With r2SCAN+rVV10, we obtain for the reaction BuCN → C5H8N* + H* (by C-H scission; BuCN = pentanenitrile) on bare Ru(0001) (1.01 nm² cell) a C-H distance at the transition state (a bond that the reaction breaks) of 1.60 Å, a lower bound on the transition state's imaginary frequency of 930 cm-1 and a zero-point correction to the transition-state energy (relative to the separated reactants) of -0.21 eV.